Calculated properties

DD-r2SCAN predicts that Ca_Al-Cu_i in alpha-aluminum(III) oxide (global-minimum configuration found for each charge state) (remark: the supercell may bias an open shell's anisotropy; not checked against measurements) has a slope of the formation energy with tensile biaxial strain in the (001) plane (charge +1, Fermi level at the valence band top) of -442 meV/%, a slope of the formation energy with tensile strain under uniaxial stress along [100] (charge +1, Fermi level at the valence band top, minimum over orientations) of -164 meV/% and a slope of the formation energy with tensile strain under uniaxial stress along [100] (charge +1, Fermi level at the valence band top, maximum over orientations) of -144 meV/%.

DD-r2SCAN predicts that Sr_Hf-Cu_i in baddeleyite-type hafnium(IV) oxide (global-minimum configuration found for each charge state) (remark: the supercell may bias an open shell's anisotropy; not checked against measurements) has a slope of the formation energy with tensile biaxial strain in the (001) plane (charge 0) of -383 meV/% and a slope of the formation energy with tensile strain under uniaxial stress along [100] (charge 0) of -206 meV/%.